DFT results

At the r2SCAN meta-GGA level, Cs3RbAs4O8 (Pm) shows an average distance between Rb and its 8 nearest neighbours of 3.171 Å and an average distance between Cs and its 8 nearest neighbours of 3.188 Å.